Calculated properties

With scalar-relativistic r2SCAN, we obtain for an isolated pair of neutral Be and N atoms (lowest electronic state found, positive if the N end is positive) a dipole moment at a separation of 0.05 Å of 0.23 D, a dipole moment at a separation of 0.07 Å of 0.67 D, a dipole moment at a separation of 0.1 Å of 1.97 D, a dipole moment at a separation of 0.125 Å of 3.80 D, a dipole moment at a separation of 0.15 Å of 5.00 D and a dipole moment at a separation of 0.2 Å of 4.32 D.

Calculations on Co(CH2CHCH2)(CO) on Si-terminated CoSi2(111) with RPBE//rev-vdW-DF2 (remark: the same calculation in rev-vdW-DF2 missed its lab check) yield a formation energy ΔE_f with respect to solid cobalt and gaseous CH4, H2O and H2 of 4.61 eV.